First-principles data

At the HSE06 level, a (010) slab of monoclinic CsSnFBr2 (P21/m, monoclinic) (t_film = 8.7 Å) (remark: doubtful: the cells may differ in a second way, such as a distortion that only some of them made, so their differences needn't come from the stated change) shows an ionization energy of 6.15 eV.
According to LDA, a nanosheet of rhombohedral GeBi2S4 (R-3m, rhombohedral) (layer number N = 1) has an ionization energy of 6.44 eV.
According to SCAN+rVV10, the (11-20) surface of Pb3CdS2Se2 (R-3m) (4.2 Å film) has an ionization energy of 5.20 eV.
At the LDA level, a (110) slab of cubic Cs2KIrH6 (Fm-3m, cubic) (t_film = 12.4 Å) shows an ionization energy of 3.61 eV.